| Formula | Symmetry | Case | Theory | Remark | Result |
|---|---|---|---|---|---|
| HfSiC$_{2}$ | P3m1, No. 156 | gallium-for-silicon substitution (site 2 of 2), sublattice concentration 1/8 | revPBE | doubtful: the moment doesn't fit the electron count, so bands are partly filled on this k-mesh | total spin moment per cell 0.866 Bohr magnetons; maximum site-projected spin moment 0.096 Bohr magnetons |
| ordered InSb$_{0.25}$As$_{0.75}$ | P$\bar{4}$3m, No. 215 | tin-for-antimony substitution, sublattice concentration 1/4 | PBE | doubtful | total spin moment per cell 0.473 Bohr magnetons; maximum site-projected spin moment 0.056 Bohr magnetons |
| marcasite FeS$_{2}$ | Pnnm, No. 58 | arsenic-for-sulfur substitution, sublattice concentration 1/16 | PBE | doubtful: the moment doesn't fit the electron count, so bands are partly filled on this k-mesh | total spin moment per cell 0.846 Bohr magnetons; maximum site-projected spin moment 0.190 Bohr magnetons |
| ordered Hg$_{0.25}$Zn$_{0.75}$S$_{0.5}$Se$_{0.5}$ | Amm2, No. 38 | antimony-for-sulfur substitution (next to 4 Zn), Sb doping level: 12.5% | PBEsol | doubtful: a missing or small moment may come from starting with too little spin, or none | total spin moment per cell 0.102 Bohr magnetons; maximum site-projected spin moment 0.012 Bohr magnetons |
| Zr$_{2}$TiSiO$_{8}$ | I$\bar{4}$m2, No. 119 | antimony-for-titanium substitution, sublattice concentration 1/4 | PBE | - | total spin moment per cell 0.998 Bohr magnetons; maximum site-projected spin moment 0.200 Bohr magnetons |
| rhombohedral Al$_{4}$C$_{3}$ | - | silicon-for-aluminum substitution (site 1 of 2), sublattice concentration 1/16 | PBEsol | doubtful | total spin moment per cell 0.098 Bohr magnetons; maximum site-projected spin moment 0.003 Bohr magnetons |
| rock-salt PbTe | Fm-3m | neutral Pb vacancy, 32-atom cell | PBEsol | doubtful | total spin moment per cell 0.490 Bohr magnetons; maximum site-projected spin moment 0.047 Bohr magnetons |
| willemite-II Si$_{3}$N$_{4}$ | - | aluminum-for-silicon substitution, sublattice concentration 1/12 | LDA | - | total spin moment per cell 1 Bohr magnetons; maximum site-projected spin moment 0.098 Bohr magnetons |
| LuAlO$_{3}$ | R32, No. 155 | phosphorus-for-oxygen substitution (next to 2 Al and 2 Lu), P doping level: 16.7% | LAK | - | total spin moment per cell 1 Bohr magnetons; maximum site-projected spin moment 0.361 Bohr magnetons |
| Ge$_{2}$SiN$_{4}$ | R3m, No. 160 | aluminum-for-germanium substitution (4-fold site), sublattice concentration 1/8 | LDA | doubtful: the moment doesn't fit the electron count, so bands are partly filled on this k-mesh | total spin moment per cell 0.809 Bohr magnetons; maximum site-projected spin moment 0.081 Bohr magnetons |
| ordered Sn$_{0.5}$Si$_{0.5}$SSe | C2, No. 5 | gallium-for-silicon substitution, +3% biaxial strain in the (001) plane ({110} in the parent tetragonal cell), 1/5 doping | PBEsol | doubtful: the moment doesn't fit the electron count, so bands are partly filled on this k-mesh | total spin moment per cell 0.722 Bohr magnetons; maximum site-projected spin moment 0.102 Bohr magnetons |
| Ba$_{4}$Zr$_{3}$SnO$_{12}$ | P4/mmm, No. 123 | neutral vacancy on the oxygen sublattice (site 2 of 5), 40-site supercell | r2SCAN | doubtful | total spin moment per cell 0.125 Bohr magnetons; maximum site-projected spin moment 0.011 Bohr magnetons |
| HfO2 | P42/nmc | neutral Hf vacancy, 24-atom cell | PBEsol | doubtful | total spin moment per cell 4 Bohr magnetons |
| Ba$_{2}$ScTaO$_{6}$ | P4/mmm, No. 123 | chlorine-for-oxygen substitution (next to 1 Ta), sublattice concentration 1/24 | r2SCAN+D3(BJ) | doubtful | total spin moment per cell 0.111 Bohr magnetons; maximum site-projected spin moment 0.011 Bohr magnetons |
| AgZn2InSe4 | P1 | Sn substituting for In, 1 in 4 | PBE | doubtful: the moment doesn't fit the electron count, so bands are partly filled on this k-mesh | total spin moment per cell 0.500 Bohr magnetons; maximum site-projected spin moment 0.070 Bohr magnetons |
| ScGa2AlO6 | Cm | neutral Ga vacancy (site 2 of 2), 30-atom cell | r2SCAN | - | total spin moment per cell 3 Bohr magnetons; maximum site-projected spin moment 0.443 Bohr magnetons |
| tausonite (SrTiO$_{3}$) | - | iron-for-titanium substitution, sublattice concentration 1/8 | PBE | - | total spin moment per cell 3.926 Bohr magnetons; maximum site-projected spin moment 3.244 Bohr magnetons |
| ordered Sn$_{0.25}$Si$_{0.75}$C | P$\bar{4}$3m, No. 215 | neutral vacancy on the carbon sublattice, 32-site supercell | PBEsol | doubtful: the moment doesn't fit the electron count, so bands are partly filled on this k-mesh | total spin moment per cell 1.469 Bohr magnetons; maximum site-projected spin moment 0.102 Bohr magnetons |
| Ge2STe | Pm | Al substituting for Ge (2-fold site), under +0.8% of biaxial strain in the (001) plane (on the ordered crystal's own axes), 1 in 16 | RPBE | doubtful: the moment doesn't fit the electron count, so bands are partly filled on this k-mesh | total spin moment per cell 0.608 Bohr magnetons; maximum site-projected spin moment 0.075 Bohr magnetons |
| CsCNS | Pnma, No. 62 | boron-for-carbon substitution, B doping level: 12.5% | LDA | - | total spin moment per cell 1 Bohr magnetons; maximum site-projected spin moment 0.549 Bohr magnetons |
| Cd3SSe2 | Cm | neutral Cd vacancy (site 1 of 6), 36-atom cell | r2SCAN+D3(BJ) | doubtful: the moment doesn't fit the electron count, so bands are partly filled on this k-mesh | total spin moment per cell 1.183 Bohr magnetons; maximum site-projected spin moment 0.182 Bohr magnetons |
| ordered InAs$_{0.2}$Sb$_{0.8}$ | I$\bar{4}$m2, No. 119 | titanium-for-indium substitution (site 3 of 3), Ti doping level: 20% | LDA | - | total spin moment per cell 0.920 Bohr magnetons; maximum site-projected spin moment 0.933 Bohr magnetons |
| ordered Cs$_{0.5}$Li$_{1.5}$S | P$\bar{3}$m1, No. 164 | arsenic-for-sulfur substitution, sublattice concentration 1/12 | PBEsol | - | total spin moment per cell 1.001 Bohr magnetons; maximum site-projected spin moment 0.330 Bohr magnetons |
| Si3CO8 | C2 | Al substituting for Si (site 2 of 2), 1 in 12 | r2SCAN | - | total spin moment per cell 0.999 Bohr magnetons; maximum site-projected spin moment 0.174 Bohr magnetons |
| NaYS2 | R-3m | Cd substituting for Na, 25% Cd | LDA | doubtful | total spin moment per cell 0.121 Bohr magnetons; maximum site-projected spin moment 0.031 Bohr magnetons |
| BaTiO$_{3}$ | Pm, No. 6 | neutral vacancy on the barium sublattice, 30-site supercell | r2SCAN | doubtful | total spin moment per cell 2 Bohr magnetons |
| monoclinic KO$_{3}$Cl | - | tellurium-for-chlorine substitution, sublattice concentration 1/8 | r2SCAN | - | total spin moment per cell 1 Bohr magnetons; maximum site-projected spin moment 0.232 Bohr magnetons |
| GaAl2P2As | P1 | neutral P vacancy (site 2 of 4), 24-atom cell | WC | doubtful | total spin moment per cell 0.000 Bohr magnetons; maximum site-projected spin moment 0.000 Bohr magnetons |
| ordered Ge$_{1.5}$Si$_{1.5}$N$_{4}$ | Pm, No. 6 | oxygen-for-nitrogen substitution (site 4 of 8), O doping level: 12.5% | PBE | - | total spin moment per cell 1 Bohr magnetons; maximum site-projected spin moment 0.146 Bohr magnetons |
| ordered Ba$_{0.5}$Sr$_{0.5}$TiO$_{3}$ | R3m, No. 160 | neutral vacancy on the titanium sublattice (site 1 of 2), 30-site supercell | r2SCAN | - | total spin moment per cell 4 Bohr magnetons; maximum site-projected spin moment 0.803 Bohr magnetons |
| cotunnite (PbCl$_{2}$) | - | antimony-for-lead substitution, Sb doping level: 12.5% | r2SCAN | - | total spin moment per cell 0.999 Bohr magnetons; maximum site-projected spin moment 0.364 Bohr magnetons |
| TiSnS$_{3}$Se | P3m1, No. 156 | neutral vacancy on the sulfur sublattice (site 2 of 3), 24-site supercell | r2SCAN | - | total spin moment per cell 2 Bohr magnetons; maximum site-projected spin moment 0.561 Bohr magnetons |